{"compound": "gaseous Mo(NtBu)2(OH)2", "system": "name: bis(tert-butylimido)dihydroxomolybdenum", "method": "binary-encounter-Bethe (BEB) theory on G0W0 levels//ωB97X-D3(BJ)", "remark": "not checked against measurements", "peak value of the total electron ionisation cross-section Q_ion [Å²]": 37.1, "energy of the electron-impact ionisation cross-section maximum [eV]": 76}
{"compound": "gaseous MoOCl(NEt2)", "system": "name: chloro(diethylamido)oxomolybdenum", "method": "binary-encounter-Bethe (BEB) theory on G0W0 levels//ωB97X-D3(BJ)", "remark": "not checked against measurements; a ground state's spin is unsure", "peak value of the total electron ionisation cross-section Q_ion [Å²]": 24.2, "energy of the electron-impact ionisation cross-section maximum [eV]": 75}
{"compound": "gaseous VCpF", "system": "name: (cyclopentadienyl)fluorovanadium", "method": "binary-encounter-Bethe (BEB) theory on G0W0 levels//ωB97X-D3(BJ)", "remark": "not checked against measurements", "peak value of the total electron ionisation cross-section Q_ion [Å²]": 16.7, "energy of the electron-impact ionisation cross-section maximum [eV]": 80}
{"compound": "gaseous TaF4(NiPr2)", "system": "name: (diisopropylamido)tetrafluorotantalum", "method": "binary-encounter-Bethe (BEB) theory on G0W0 levels//ωB97X-D3(BJ)", "remark": "not checked against measurements", "peak value of the total electron ionisation cross-section Q_ion [Å²]": 26.9, "energy of the electron-impact ionisation cross-section maximum [eV]": 88}
{"compound": "gaseous AlH(nPr)", "system": "name: hydrido(propyl)aluminium", "method": "binary-encounter-Bethe (BEB) theory on G0W0 levels//ωB97X-D3(BJ)", "remark": "this method missed its lab check", "peak value of the total electron ionisation cross-section Q_ion [Å²]": 13.2}
{"compound": "gaseous BF2I", "system": "name: difluoroiodoborane", "method": "binary-encounter-Bethe (BEB) theory on G0W0 levels//ωB97X-D3(BJ)", "remark": "this method missed its lab check", "peak value of the total electron ionisation cross-section Q_ion [Å²]": 8.48}
{"compound": "gaseous ZrMe(OMe)", "system": "name: methoxo(methyl)zirconium", "method": "binary-encounter-Bethe (BEB) theory on G0W0 levels//ωB97X-D3(BJ)", "remark": "not checked against measurements; a ground state's spin is unsure", "peak value of the total electron ionisation cross-section Q_ion [Å²]": 14.9, "energy of the electron-impact ionisation cross-section maximum [eV]": 67}
{"compound": "gaseous P(NMe2)2", "system": "name: bis(dimethylamido)phosphorus", "method": "binary-encounter-Bethe (BEB) theory on Hartree-Fock orbitals with an ωB97M-V threshold", "remark": "this method missed its lab check", "peak value of the total electron ionisation cross-section Q_ion [Å²]": 19.0}
{"compound": "gaseous Mg(O2CH)2", "system": "name: bis(formato)magnesium", "method": "binary-encounter-Bethe (BEB) theory on G0W0 levels//ωB97X-D3(BJ)", "remark": "this method missed its lab check", "peak value of the total electron ionisation cross-section Q_ion [Å²]": 11.8}
{"compound": "gaseous CoCl(OH)", "system": "name: chloro(hydroxo)cobalt", "method": "binary-encounter-Bethe (BEB) theory on G0W0 levels//ωB97X-D3(BJ)", "remark": "not checked against measurements", "peak value of the total electron ionisation cross-section Q_ion [Å²]": 8.59, "energy of the electron-impact ionisation cross-section maximum [eV]": 91}
{"compound": "gaseous Mn(CO)", "system": "name: carbonylmanganese", "method": "binary-encounter-Bethe (BEB) theory on G0W0 levels//ωB97X-D3(BJ)", "remark": "not checked against measurements", "peak value of the total electron ionisation cross-section Q_ion [Å²]": 7.41, "energy of the electron-impact ionisation cross-section maximum [eV]": 68}
{"compound": "gaseous Se(OH)(OtBu)", "system": "name: (tert-butoxo)(hydroxo)selenium", "method": "binary-encounter-Bethe (BEB) theory on Hartree-Fock orbitals with an ωB97M-V threshold", "remark": "this method missed its lab check", "peak value of the total electron ionisation cross-section Q_ion [Å²]": 17.1}
{"compound": "gaseous TiCp(NH2)", "system": "name: amido(cyclopentadienyl)titanium", "method": "binary-encounter-Bethe (BEB) theory on G0W0 levels//ωB97X-D3(BJ)", "remark": "not checked against measurements", "peak value of the total electron ionisation cross-section Q_ion [Å²]": 19.8, "energy of the electron-impact ionisation cross-section maximum [eV]": 72}
{"compound": "gaseous IrHF2", "system": "name: difluorohydridoiridium", "method": "binary-encounter-Bethe (BEB) theory on G0W0 levels//ωB97X-D3(BJ)", "remark": "not checked against measurements", "peak value of the total electron ionisation cross-section Q_ion [Å²]": 8.61, "energy of the electron-impact ionisation cross-section maximum [eV]": 92}
{"compound": "gaseous SnF4(NCMe)", "system": "name: (acetonitrile)tetrafluorotin", "method": "binary-encounter-Bethe (BEB) theory on G0W0 levels//ωB97X-D3(BJ)", "remark": "this method missed its lab check", "peak value of the total electron ionisation cross-section Q_ion [Å²]": 13.6}
{"compound": "gaseous FeH2", "system": "name: iron dihydride", "method": "binary-encounter-Bethe (BEB) theory on G0W0 levels//ωB97X-D3(BJ)", "remark": "not checked against measurements", "peak value of the total electron ionisation cross-section Q_ion [Å²]": 4.87, "energy of the electron-impact ionisation cross-section maximum [eV]": 72}